Computed values

When TlBa2NbO6 (space group No. 87) is calculated with HSE06, the volume is 14.8 Å3/atom.

When Li3Nb2Mo2Ru4GaGe3 (space group No. 8) (temperature: 300) is calculated with Boltzmann equation in PET-MAD, on a structure that the potential relaxed and DFT didn't, the relative weight of the Wigner coherence term in κ_lat at 300 K (BTE with an ML interatomic potential) is 1.79 %, the 4ph share of the total scattering rate of heat-carrying phonons at 300 K (phonon BTE with an ML potential) is 3.9 %, the thermal-conductivity-weighted median phonon mean free path at 300 K from the BTE with a machine-learning interatomic potential is 56.0 nm, the 300 K lattice thermal conductivity (LTC) along a from the Peierls–Boltzmann equation using a machine-learned potential is 13.50 W m-1 K-1, the lattice thermal conductivity along the b axis at 300 K from the Boltzmann transport equation with a machine-learning potential is 13.20 W m-1 K-1 and the lattice thermal conductivity κ_L in the c direction at 300 K from the phonon BTE with a machine learning interatomic potential is 15.50 W m-1 K-1.

When AlN (space group No. 220) is calculated with r2SCAN, the net magnetization is 0.00 μB/atom.

We ran r2SCAN on PdBe5 (space group No. 216) and found that its net magnetization is 0.00 μB/atom.

When ordered Hg0.5Cd0.5Se0.5S0.5 (space group No. 160) is calculated with HSEsol (remark: without LO-TO splitting), the maximum zone-center phonon frequency (no LO-TO splitting) is 261 cm^-1.

We ran r2SCAN on ordered Zr0.5Ti0.5IrSb (space group No. 115) (temperature: 300) and found that its c-axis κ_lat at 300 K from first-principles Boltzmann transport (r²SCAN) is 14.05 W m-1 K-1.

When Fe3Ga2Si3 (space group No. 2) is calculated with r2SCAN, the B_0 is 155 GPa.

When SrCuF4 (space group No. 140) is calculated with r²SCAN+U, the E_f is -3.08 eV atom⁻¹.